{"formula": "(111) face of bare gold", "case": "ordered monolayer of the phosphonic acid C11H23O3P (R-PO(OH)2 → RPO3H* + ½ H2, R = undec-10-enyl), packing density 3.43 molecules/nm², 1 per supercell", "xc": "optB88-vdW on rev-vdW-DF2 geometries", "remark": "this kind of calculation missed its lab check; such changes were mostly too negative; noisy by about 0.05 eV; without the herringbone reconstruction", "work function change upon coating [eV]": -0.62}